formula	symmetry	theory	remark	mixing enthalpy with respect to Pmm2 Cu3Ag3Sn2 and Pmm2 Ag3Pd3Sn2 [meV/atom]
Sn2PdAg3Cu2	Pm, #6	HSE06	doubtful: it includes the strain energy of another functional's geometry	-14.57